Calculated properties

Compound	Functional	Remark	Fragmentation energy at 0 K [eV]
loss of neutral OAc from Mg(OAc)2⁻ to form Mg(OAc)⁻ in the gas phase	ωB97M-V//ωB97X-D3(BJ)	not checked against measurements; the ion is at best metastable	4.42